r2SCAN predicts that a Ga atom (bonded to 4 O at 1.83 to 1.92 Å) in amorphous InGaZnO4 (defect-free, quenched sample 2) (remark: such values missed their lab check; a learned potential made the glass) has a ⁷¹Ga C_Q of 28.4 MHz and an EFG tensor asymmetry of 0.15.